First-principles data

PBEsol gives Ti5WRu4 (P4/mmm) a lowest optical-branch frequency at the BZ center (negative for an imaginary mode) of 63.57 cm⁻¹. PBEsol gives La2Ru3CoIn4 (P-4m2) a lowest optical-branch frequency at the BZ center (negative for an imaginary mode) of -48.45 cm⁻¹. MACE-MPA-0 (machine-learned potential) gives AuAgPd2In (R3m) a lowest optical-branch frequency at the BZ center (negative for an imaginary mode) of 44.29 cm⁻¹. MACE-MPA-0 (machine-learned potential) predicts that VGaO3 (R3c) has a lowest optical-branch frequency at the BZ center (negative for an imaginary mode) of 138.3 cm⁻¹. rVV10 gives As4Te2S (R-3m) a lowest optical-branch frequency at the BZ center (negative for an imaginary mode) of 26.58 cm⁻¹. vdW-DF2 gives ordered Ta0.5Nb0.5As (Imm2) (under biaxial strain of -1.2% in the (001) plane) a lowest optical-branch frequency at the BZ center (negative for an imaginary mode) of 117.4 cm⁻¹. PET-OMat-S (machine-learned potential) predicts that NbV2CrN4 (Cmmm) has a lowest optical-branch frequency at the BZ center (negative for an imaginary mode) of -214.4 cm⁻¹. MACE-MPA-0 (machine-learned potential) gives Cd4S2SeTe (P3m1) (-1% uniaxial strain along [0001]) a lowest optical-branch frequency at the BZ center (negative for an imaginary mode) of 26.62 cm⁻¹. SevenNet-l3i5+D3(BJ) (machine-learned potential) gives YAlN2 (C2/m) a lowest optical-branch frequency at the BZ center (negative for an imaginary mode) of -46.38 cm⁻¹. PET-OMat-S (machine-learned potential) predicts that Mg4ZrTiFe2Rh8 (I4/mmm) has a lowest optical-branch frequency at the BZ center (negative for an imaginary mode) of 113.7 cm⁻¹. PBEsol predicts that Fe9Co2Ni (P4/mmm) has a lowest optical-branch frequency at the BZ center (negative for an imaginary mode) of 153.5 cm⁻¹. r2SCAN+D3(BJ) predicts that C6H6N2O2 (Pna21) has a lowest optical-branch frequency at the BZ center (negative for an imaginary mode) of 35.08 cm⁻¹.